{"formula": "TaW3Si8", "sg": "C2/m", "xc": "rev-vdW-DF2", "remark": "doubtful: it includes the strain energy of another functional's geometry", "E_form [eV per atom]": -0.3}
{"formula": "Y4SnC2Bi", "sg": "P-6m2", "xc": "r2SCAN+D3(BJ)-ATM", "remark": "doubtful: it includes the strain energy of another functional's geometry", "E_form [eV per atom]": -0.8}
{"formula": "K2BeGeCl6", "sg": "R3", "xc": "optB86b-vdW", "remark": "doubtful: it includes the strain energy of another functional's geometry", "E_form [eV per atom]": -1.6}
{"formula": "Sn2PtS4Se2", "sg": "Cm", "xc": "r2SCAN+D3(BJ)", "E_form [eV per atom]": -0.5}
{"formula": "In2GaAl2Sb5", "sg": "I-4m2", "xc": "MS0", "remark": "doubtful: it includes the strain energy of another functional's geometry", "E_form [eV per atom]": -0.2}
{"formula": "Ba2HgO2Br2", "sg": "C2/m", "xc": "GGA-PBEsol", "E_form [eV per atom]": -2.1}
{"formula": "MgLaZnIn", "sg": "F-43m", "xc": "r²SCAN", "E_form [eV per atom]": -0.4}
{"formula": "Zr8C4N", "sg": "R-3m", "xc": "PET-MAD-S 1.6 (machine-learned potential)", "E_form [eV per atom]": -1.0}
{"formula": "ZrRuRhGa", "sg": "F-43m", "xc": "SCAN+rVV10", "remark": "doubtful: it includes the strain energy of another functional's geometry", "E_form [eV per atom]": -0.9}
{"formula": "Ge5Te6", "sg": "C2/m", "xc": "r2SCAN+rVV10+SOC", "remark": "doubtful: it includes the strain energy of another functional's geometry", "E_form [eV per atom]": 0.0}
{"formula": "NaAg3ZrSe2S2", "sg": "Cmm2", "xc": "GGA-PBEsol", "E_form [eV per atom]": -0.7}
{"formula": "ZrW2", "sg": "P63/mmc", "xc": "GGA-PBEsol", "E_form [eV per atom]": -0.1}
{"formula": "KAg2VO4", "sg": "I-42m", "xc": "r2SCAN+D3(BJ)-ATM", "E_form [eV per atom]": -1.6}
{"formula": "Mg2AuAg", "sg": "Fm-3m", "xc": "SevenNet-l3i5 (machine-learned potential)", "E_form [eV per atom]": -0.4}
{"formula": "ordered Rb0.5Na0.5PbSb0.5As0.5", "sg": "Cm", "xc": "PET-MAD-S 1.6 (machine-learned potential)", "E_form [eV per atom]": -0.4}
{"formula": "KIrS2", "sg": "R3m", "xc": "r2SCAN-L", "remark": "doubtful: it includes the strain energy of another functional's geometry", "E_form [eV per atom]": -0.8}